Computed values

crystal & space group & case & lab value & theory & computed energy gap [eV] \\
\hline
BaCaGa$_{6}$GeSi & Amm2, orthorhombic & - & - & AM05 & 0.00 \\
As$_{2}$Se$_{3}$ & P$\bar{3}$m1, trigonal & nanosheet, 2 monolayers & bulk As2Se3 (amorphous): optical gap 1.76 eV (300 K, liquid quenched) & HISS & 1.30 \\
Pd2NiAu3Sn6 & C2/m & (110) surface, 12.1 Å film & - & HSE06 & 0.00 \\
SeTeZn$_{2}$ & I$\bar{4}$2d, tetragonal & - & ZnSe0.5Te0.5 (alloy, F-43m): band gap 2.12 eV & PBEsol0 & 2.82 \\